Calculated properties

Task: estimate the r2SCAN+rVV10 result for the tetragonal CdSnP2(110)/orthorhombic LaInO3(100) interface.
Answer: work of separation 1.21 J/m², shortest distance across 2.08 Å and interface dipole 0.798 eV

Q: What does r2SCAN+rVV10 with HSE06 band edges give for orthorhombic GeAsSe(001) with a cubic LiCl(100) overlayer?
A: The valence offset (film less substrate) is -1.73 eV and the conduction offset (film less substrate) is 3.89 eV.

Task: estimate the r2SCAN+rVV10 with HSE06 band edges result for tetragonal BaSrTi2O6(110) [perovskite (100)] with a cubic SrF2(110) overlayer, lattice match 2.
Answer: valence offset (film less substrate) -2.55 eV and conduction offset (film less substrate) 3.21 eV

Q: What does r2SCAN+rVV10 with HSE06 band edges give for trigonal CaMg2As2(10-11) with a cubic NaCl(100) overlayer?
A: The valence offset (film less substrate) is -4.34 eV and the conduction offset (film less substrate) is 0.503 eV.

Q: What does r2SCAN+rVV10 with HSE06 band edges give for a tetragonal MoSi2(001) contact to cubic LiCl(100) (remark: this method failed a lab check: a barrier's change between two metals on one substrate)?
A: The electron barrier is 4.41 eV and the hole barrier is 3.49 eV.

Task: estimate the DFT (r2SCAN) result for YCuGa3 (I4mm).
Answer: energy given off on taking up solid Al 0.14 eV per Al atom and mass that the first step takes up as Al 14.9 %

Task: estimate the r2SCAN+rVV10 with HSE06 band edges result for orthorhombic Ag2SiO3(011) with a tetragonal MgF2(100) overlayer.
Answer: valence offset (film less substrate) -3.18 eV and conduction offset (film less substrate) 4.44 eV

Q: What does r2SCAN+rVV10 with HSE06 band edges give for a face-centered cubic Au(111) contact to rhombohedral NaYS2(0001) (remark: this method failed a lab check: a barrier's change between two metals on one substrate)?
A: The electron barrier is 2.58 eV and the hole barrier is 0.597 eV.

Q: What does hybrid DFT (HSE06) give for Cd3InNS3 (Pmn2_1)?
A: The computed band gap is 1.67 eV.

Q: What does r2SCAN+rVV10 with HSE06 band edges give for zircon GdVO4(100) with a hexagonal CdSe(10-10) overlayer (remark: 4f levels left out)?
A: The valence offset (film less substrate) is 2.78 eV and the conduction offset (film less substrate) is -0.225 eV.

Task: estimate the a dielectric-dependent hybrid + SOC result for the LaScO3–CaSnO3 heterointerface on a (001) LaScO3 substrate.
Answer: hole barrier from the first layer into the second 0.688 eV, computed first layer's gap 6.17 eV and computed second layer's gap 4.53 eV

Q: What does r2SCAN+rVV10 with HSE06 band edges give for C2/m TaTe2(20-1) on P-3m1 SnS2(0001) (remark: this method failed a lab check: a barrier's change between two metals on one substrate)?
A: The electron barrier is 0.251 eV and the hole barrier is 2.03 eV.

Q: What does r2SCAN+rVV10 give for the B1 KF(100)/tetragonal Si3Ge(110) [diamond structure (100)] interface?
A: The work of separation is 0.438 J/m², the shortest distance across is 1.83 Å and the interface dipole is -3.98 eV.

Q: What does r2SCAN+rVV10 give for the monoclinic ZrS3(001)/wurtzite-derived Zn2PN3(100) interface?
A: The work of separation is 0.474 J/m², the shortest distance across is 2.70 Å and the interface dipole is -0.528 eV.

Q: What does DFT (r2SCAN) give for Hf on top of ZnS(110)?
A: The interface energy is -0.708 J/m².

Q: What does HSE06 + SOC give for the CdSe–InxAl1−xP (x = 0.875) heterointerface on a (110) CdS0.5625Se0.4375 substrate?
A: The hole barrier from the first layer into the second is -0.333 eV, the computed first layer's gap is 1.35 eV and the computed second layer's gap is 1.28 eV.

Q: What does r2SCAN+rVV10 with HSE06 band edges give for a MoSe2/MoSi2N4 van der Waals heterostructure (remark: this method failed a lab check: barrier for holes)?
A: The hole barrier from the lower sheet into the upper is -0.396 eV.

Q: What does DFT-PBEsol give for LaRuSiO (P4/nmm)?
A: The formation energy is -1.82 eV per atom.

Task: estimate the r2SCAN+rVV10 result for Fm-3m Rh(111) on P6/mmm SrPd5(0001).
Answer: work of separation 3.88 J/m², shortest distance across 2.68 Å and contact potential 0.115 eV

Task: estimate the r2SCAN+rVV10 result for the hexagonal BN(0001)/cubic AlP(110) interface.
Answer: work of separation 0.255 J/m², shortest distance across 3.40 Å and interface dipole -0.247 eV

Q: What does HSE06 + SOC give for In0.375Ga0.625As/Al0.375Ga0.625As on In0.125Al0.875As(001)?
A: The electron barrier from the first layer into the second is 0.594 eV, the hole barrier from the first layer into the second is 0.273 eV, the computed first layer's gap is 0.788 eV and the computed second layer's gap is 1.66 eV.

Task: estimate the r2SCAN+rVV10 result for the TiO2(101) (I4_1/amd)/M'-type GdTaO4(010) interface.
Answer: work of separation 1.18 J/m², shortest distance across 1.89 Å and interface dipole 0.0606 eV

Q: What does DFT-PBEsol give for NaTh2B3N6 (C2/c)?
A: The net magnetic moment is 0.00 μB per atom.

Task: estimate the r2SCAN+rVV10 result for an Os(0001) coating on rock salt-structured NbN(001).
Answer: work of separation 3.54 J/m², work of adhesion (at most twice the metal's surface energy) 3.54 J/m², contact angle 91.6 degrees and spacing 2.27 Å